According to DFT-PBEsol, LaPdRuSn2 (I-4m2, #119) ([001] axis strained uniaxially by +1.6%) has a mean atomic volume of 21.9 Å^3/atom.
At the DFT-PBE level, EuCo2Si2 (I4/mmm, #139) ((001) plane strained biaxially by -1%) shows a total magnetic moment per atom of 1.36 μB/atom.